Calculated properties

Task: estimate the SOGGA result for TlIn3H4S4 in P1, triclinic (remark: doubtful: it includes the strain energy of another functional's geometry).
Answer: excess enthalpy over a mechanical mixture of P-1 InHS and P-1 TlHS -3.629 meV atom⁻¹